| Compound | Space group | System | Functional | Result |
|---|---|---|---|---|
| MgBeZn4S6 | P3m1, no. 156 | keeping the MgBeZn4Se6 lattice | revM06 | calculated min. direct gap 4.489 eV |
| LiCdAs | R-3m, no. 166 | - | rVV10 | density of electronic states g(E) within roughly 0.2 eV on either side of the Fermi level 0.059 states/eV per atom |